Simulation summary

1. VNbCaO$_{6}$ (space group Cm): GGA-PBEsol onset of strong absorption (10 per μm) 2.760 eV, refractive index at 589 nm 2.622, extinction coefficient at 589 nm 0.000, refractive index at 193 nm 1.897
2. FeLu$_{3}$O$_{6}$ (space group Cmc2$_{1}$), on the lattice of La3FeO6: GGA-PBEsol (remark: doubtful: a control may not isolate what it is meant to, or may not be quite as described) onset of strong absorption (10 per μm) 2.835 eV
3. AlBi2IS4 (space group C2/m, #12), +2% biaxial strain parallel to (001), zero out-of-plane strain: GGA-PBEsol onset of strong absorption (10 per μm) 2.232 eV, reflectance at 589 nm 37.94 %, refractive index at 589 nm 4.187, extinction coefficient at 589 nm 0.289, refractive index at 193 nm 1.554, extinction coefficient at 193 nm 1.337
4. ZnPb$_{2}$Ge$_{2}$O$_{7}$ (space group P$\bar{4}$2$_{1}$m): r²SCAN onset of strong absorption (10 per μm) 4.175 eV, reflectance at 589 nm 12.55 %, refractive index at 589 nm 2.097, extinction coefficient at 589 nm 0.000, refractive index at 193 nm 1.859, extinction coefficient at 193 nm 1.184
5. Mg$_{2}$BeSeTe$_{2}$ (space group Imm2): GGA-PBEsol onset of strong absorption (10 per μm) 3.405 eV, reflectance at 589 nm 23.24 %, refractive index at 589 nm 2.861, extinction coefficient at 589 nm 0.046, refractive index at 193 nm 1.587, extinction coefficient at 193 nm 2.406
6. AlGa$_{2}$InSb$_{4}$ (space group Aem2): r²SCAN onset of strong absorption (10 per μm) 1.678 eV, reflectance at 589 nm 43.55 %, refractive index at 589 nm 4.403, extinction coefficient at 589 nm 1.417, refractive index at 193 nm 0.758, extinction coefficient at 193 nm 2.256
7. Al$_{3}$InAs$_{3}$P (space group Amm2), +4.5% shear strain between [100] and [001]: r²SCAN onset of strong absorption (10 per μm) 2.807 eV, reflectance at 589 nm 30.11 %, refractive index at 589 nm 3.430, extinction coefficient at 589 nm 0.074, refractive index at 193 nm 1.465, extinction coefficient at 193 nm 2.663
8. NiAs-type BaO, -2.4% biaxial strain in the (11-20) plane: TASK onset of strong absorption (10 per μm) 5.245 eV, reflectance at 589 nm 10.31 %, refractive index at 589 nm 1.946, extinction coefficient at 589 nm 0.000, refractive index at 193 nm 2.347, extinction coefficient at 193 nm 0.599; vs experiment: unstrained BaO (Fm-3m): refractive index = 1.98 (at 589.3 nm, 293 K)